formula, space group, case, method, remark, result
amorphous In-Ga-Zn oxide (In:Ga:Zn = 2:1:2), -, "O atom (bonded to 3 In; 1.49 Å from the defect) at interstitial H (charge -1; as a hydroxyl; nearest metals In at 2.6 Å, In at 2.7 Å, Ga at 2.7 Å, In at 2.8 Å and In at 3.0 Å)", LAK on r²SCAN geometries, "such values missed their lab check; a learned potential made the glass; it may ionize in a larger cell; metals trap two of the electrons, and in HSE06 such forms are almost never as stable as charge +1; includes a lasting rearrangement of the glass; the sign means little, as η is near 1", C_Q (e²qQ/h) of ¹⁷O -2.73 MHz
SiC, P63mc, "Al on Si's site at the Si core of the Frank partial of vacancy type, 4H polytype, Burgers vector 1/4[0001], line along ⟨11-20⟩, fault plane (0001), lowest core structure found, one defect per 12.3 Å of line", DFT (r2SCAN), not checked against measurements, "+1/0 charge-state transition energy at the dislocation core, referenced to the bulk valence band edge 0.94 eV; 0/-1 charge-state transition energy at the dislocation core, referenced to the bulk valence band edge 1.29 eV"
C11b MoSi2 with Al substituted on Si sites at the (103)[010] symmetric tilt grain boundary, -, one solute atom per 0.99 nm², RPBE, not checked against measurements, "Rice-Wang change in cleavage work per impurity atom (negative when embrittling), impurity at its minimum-energy site on either cleaved surface 0.40 eV"
"SiO2(101) (α-cristobalite, 4.9 single silanols/nm²)", -, "reaction B-O-H* + SiH3(NiPr2) → B-O-SiH3* + HNiPr2 (next cycle's ligand exchange; following O-H* + BCl3 → O-BCl2* + HCl and then O-BCl2* + H2O → O-BCl(OH)* + HCl and then O-BCl(OH)* + H2O → O-B(OH)2* + HCl; the grafted B is bonded to one O of the surface), 1.63 nm² cell", rev-vdW-DF2//r²SCAN+rVV10, not checked against measurements, "energy of adsorption of the unreacted species (exothermic taken as negative) -0.71 eV; final-state energy with the by-product desorbed, referenced to the isolated reactants -0.52 eV; E(adsorbed products before desorption) − E(separated reactants) -0.86 eV; desorption energy of the gas-phase product 0.35 eV"